{"formula": "low-density amorphous InGaZnO4 (5.53 g/cm³)", "case": "Zn atom (bonded to 4 O at 1.87 to 2.06 Å), melt-quench model no. 1, without defects", "xc": "r²SCAN with semicore states", "remark": "such values missed their lab check; a learned potential made the glass", "⁶⁷Zn NMR quadrupolar coupling parameter C_Q [MHz]": 22.5}